We ran PET-MAD-S 1.6 (machine-learned potential) on CN$_3$Nb$_2$Ta$_2$ (#8) (remark: without LO-TO splitting) and found that its ω$_{max}$(Γ) is 767 cm^-1.